First-principles data

LiEr2(SO4)2F3 (Pbcn, orthorhombic) was studied in DFT-r2SCAN, where its energy separation between the two highest valence bands equals 0.00 eV.

ScInW2O8 (P-3m1, trigonal) was studied in r2SCAN+U, where its energy separation between the two highest valence bands equals 0.98 eV.

LaNb3O9 (P2_1/m, monoclinic) was studied in DFT-r2SCAN, where its energy separation between the two highest valence bands equals 0.00 eV.

Within r2SCAN+rVV10, ammonium bromide phase IV is found to have an energy separation between the two highest valence bands of 0.00 eV.

Within DFT-r2SCAN, CaYCuS3 (Cmcm, orthorhombic) is found to have an energy separation between the two highest valence bands of 0.00 eV.

K2NaYCl6 (P21/c) was studied in r2SCAN+rVV10, where its energy separation between the two highest valence bands equals 0.00 eV.

Cs2K3TlF6 (C2/m, monoclinic) was studied in DFT-r2SCAN, where its energy separation between the two highest valence bands equals 0.95 eV.

Within DFT-r2SCAN, CsK3Bi2O5 (Cm, monoclinic) is found to have an energy separation between the two highest valence bands of 0.22 eV.

Within DFT-r2SCAN, Ag2BiScSe4 (P2/m, monoclinic) is found to have an energy separation between the two highest valence bands of 0.60 eV.

Within r2SCAN+rVV10, cesium silver indium chloride double perovskite (Fm-3m, cubic) is found to have an energy separation between the two highest valence bands of 0.00 eV.

Within DFT-r2SCAN, K3TbSi2O7 (P6_3/mcm, hexagonal) is found to have an energy separation between the two highest valence bands of 0.00 eV.

C16H22N2O5 (P1) was studied in r2SCAN+rVV10, where its energy separation between the two highest valence bands equals 0.32 eV.

CsAsBrF3 (P-1) was studied in DFT-r2SCAN, where its energy separation between the two highest valence bands equals 0.04 eV.

Within DFT-r2SCAN, AcCuZnP2 (P3m1) is found to have an energy separation between the two highest valence bands of 0.00 eV.

LiN3O4·2H2O (C2/c, monoclinic) was studied in r2SCAN+rVV10, where its energy separation between the two highest valence bands equals 0.00 eV.

K5AuO2Br2 (Pbam, orthorhombic) was studied in r2SCAN+rVV10, where its energy separation between the two highest valence bands equals 0.00 eV.

Ba3Al2Te6 (C2/c) was studied in r2SCAN+rVV10, where its energy separation between the two highest valence bands equals 0.19 eV.

Within DFT-r2SCAN, TlGaSiO4 (P6_3, hexagonal) is found to have an energy separation between the two highest valence bands of 0.00 eV.

antimony thiophosphate (SbPS4) (C222_1, orthorhombic) was studied in r2SCAN+rVV10, where its energy separation between the two highest valence bands equals 0.00 eV.

Within DFT-r2SCAN, Ba3MgH8 (P6_3mc, hexagonal) is found to have an energy separation between the two highest valence bands of 0.54 eV.

Within DFT-r2SCAN, LiGa2NbO6 (C2/c, monoclinic) is found to have an energy separation between the two highest valence bands of 0.24 eV.

NaAlGe2O6 (C2/c) was studied in DFT-r2SCAN, where its energy separation between the two highest valence bands equals 0.00 eV.

FrScF4 (Cmcm, orthorhombic) was studied in DFT-r2SCAN, where its energy separation between the two highest valence bands equals 0.00 eV.

Within r2SCAN+rVV10, C6H5O3N (P2_1, monoclinic) is found to have an energy separation between the two highest valence bands of 0.01 eV.